InN [P63mc], threading edge (a-type) dislocation, Burgers vector 1/3⟨11-20⟩, line along [0001], glide plane (1-100), core structure: 5/7 ring, dipole array with cores 19 Å apart / HSE06 on r²SCAN geometries (remark: not checked against measurements; the cell has little or no gap, so it may not be converged; an electronic state is unsure) / line energy (core and elastic parts): 1.665 eV/Å